We ran N12 on the (11-20) face of PbGeTeO6 [#149] (7.7 Å film) and found that its E_vac − E_VBM is 7.04 eV.
We ran GGA-PBEsol on the (1 0 0) face of Cs2PdH4 [#136] (12.2 Å film) and found that its E_vac − E_VBM is 4.21 eV.
We ran r²SCAN on the (11-20) face of Ac2S2Te [#164] (9.7 Å film) and found that its E_vac − E_VBM is 4.55 eV.
When the (1 0 0) face of Ga2AlP2Sb [#44] (8.0 Å film) is calculated with HSE, the E_vac − E_VBM is 5.66 eV.
We ran HISS on the (0 1 0) face of FeSeS [#14] (11.0 Å film) (remark: doubtful: the k-points may have missed a band edge, or a crossing of bands) and found that its E_vac − E_VBM is 6.08 eV.
We ran r²SCAN on the (0 1 0) face of Li2TlCl3 [#71] (10.2 Å film) and found that its E_vac − E_VBM is 6.91 eV.
We ran HSE on the (0 1 0) face of CuGaSTe [#9] (4.0 Å film) and found that its E_vac − E_VBM is 5.99 eV.
We ran r²SCAN+D3(BJ)-ATM on the (1 0 0) face of ZrSnO4 [#119] (9.9 Å film) and found that its E_vac − E_VBM is 6.75 eV.
When a Te-for-S substitution (Te_S) (next to 2 Sn and 1 Ti) in a sheet of TiSn3S2Se6 (12.5% Te) is calculated with HSE, the E_vac − E_VBM is 6.39 eV.
We ran GGA-PBEsol on the (100) surface of In2GaP2Sb [I-4m2] (4.2 Å film) and found that its E_vac − E_VBM is 4.56 eV.
We ran DFT-LDA on the (1 0 0) face of Ca3HfZr2N6 [#12] (7.0 Å film) and found that its E_vac − E_VBM is 3.51 eV.
When the (0 1 0) face of TlGeI3 [#62] (6.5 Å film) is calculated with GGA-PBEsol, the E_vac − E_VBM is 5.90 eV.
We ran DFT-LDA on the (0 0 1) face of IrPTe [#198] (9.0 Å film) and found that its E_vac − E_VBM is 5.11 eV.
We ran BLYP on the (1 1 0) face of Mg2TaN3 [#15] (14.9 Å film) and found that its E_vac − E_VBM is 4.09 eV.
We ran r²SCAN+D3(BJ) on an atomically thin sheet of Hf3Ti2S10 [#12] (1 layer) and found that its E_vac − E_VBM is 6.46 eV.
When a thin (100)-oriented layer of CdCoOS (about 11 Å thick (on the ordered crystal's own axes), with Pb for the outermost Cd) is calculated with HSE, the E_vac − E_VBM is 4.94 eV.